First-principles data

Formula	Case	Functional	Remark	Result
gaseous AgF2	name: silver difluoride	binary-encounter-Bethe (BEB) theory on Hartree-Fock orbitals with an ωB97M-V threshold	not checked against measurements	electron-impact TICS at 15 eV 0.107 Å²; electron-impact TICS at 20 eV 0.901 Å²
gaseous ReO3(OH)	name: hydroxotrioxorhenium	binary-encounter-Bethe (BEB) theory on G0W0 levels//ωB97X-D3(BJ)	not checked against measurements	electron-impact TICS at 15 eV 0.619 Å²; electron-impact TICS at 20 eV 2.65 Å²; electron-impact TICS at 30 eV 5.91 Å²; electron-impact TICS at 50 eV 9.16 Å²; electron-impact TICS at 70 eV 10.3 Å²; electron-impact TICS at 100 eV 10.6 Å²